[PBE0-D3(BJ)/SMD//B3LYP-D4] aqueous cleavage of the Sn-O bond of Sn(OH)3-OGa(OH)2(H2O) (a cluster model of an oxide of In, Ga, Zn or Sn, such as IGZO or ITO) by oxalic acid, 3 further explicit waters, etchant at 1 mol/L, a path on which the metal first binds the new group (remark: this method missed its lab check; no saddle was found, so a constrained structure stands in for it; includes the metal's uptake of water; the metal may hold too few waters; forms with a further bridge, which can be much lower, were left out): Gibbs energy of the third transition state relative to the separated reactants (Sn-O breaks, 25 °C) = -68.9 kJ/mol